DFT results

r2SCAN+rVV10//rev-vdW-DF2 predicts that Si₂H₆* → SiH₃SiH₂* + H* on Mo(110) precovered with 2.9 (CH₃)₃CN/nm² (cell cross-section 1.75 nm^2) (remark: the same calculation in rev-vdW-DF2 missed its lab check on clean surfaces' barriers; an adsorbed state may be short-lived; the saddle is mainly another motion than the bond's breaking) has a reverse barrier referenced to the products adsorbed separately of 3.33 eV.